Simulation summary

ordered Mg0.2Cd0.8S(121) surface (I-4, no. 82)
functional: r2SCAN+rVV10
remark: may be polar
surface energy: 0.8 J/m2

RhNiLiSb(112) surface (P4/nmm, no. 129), spin polarization neglected
functional: GGA-PBEsol
surface energy: 1.1 J/m2

ordered Cs0.5Rb0.5CdBr3(12-32) surface (R32, no. 155)
functional: r2SCAN+rVV10
surface energy: 0.3 J/m2

Pb3Ba2O8(110) surface (C2/m, no. 12)
functional: r²SCAN
surface energy: 0.7 J/m2

Ni3MgCa4H12(110) surface (Im-3m, no. 229), spin polarization neglected
functional: r²SCAN
surface energy: 0.6 J/m2

Ta2ZrMg2O9(10-17) surface (R-3c, no. 167)
functional: r²SCAN
surface energy: 1.3 J/m2

Mo3Cr3Ni4Mg2O24(011) surface (Amm2, no. 38)
functional: r²SCAN
surface energy: 1.0 J/m2

Ta3DyS6(0001) surface (P6_322, no. 182)
functional: r²SCAN
remark: may be polar
surface energy: 1.3 J/m2

AuGeSiP3 (Cc), (021) surface
functional: r2SCAN+rVV10
surface energy: 0.8 J/m2

PtGeTe(010) surface (Pca2_1, no. 29)
functional: r2SCAN+rVV10
surface energy: 0.8 J/m2

Al4NiCaGe2(10-17) surface (R-3m, no. 166), spin polarization neglected
functional: r²SCAN
surface energy: 1.2 J/m2

orthorhombic neodymium gallium oxide(120) surface
functional: r²SCAN
surface energy: 1.4 J/m2

AuHo(111) surface (Cmcm, no. 63)
functional: r²SCAN
surface energy: 1.1 J/m2

Lu5TiPt6 (Amm2), (001) surface
functional: r²SCAN
surface energy: 1.3 J/m2

ordered In0.8Ga0.2N(10-2) surface (P2_1, no. 4)
functional: r2SCAN+rVV10
surface energy: 1.7 J/m2

SbSeS5(110) surface (P1, no. 1)
functional: r2SCAN+rVV10
remark: perhaps lowered by a distortion
surface energy: 0.2 J/m2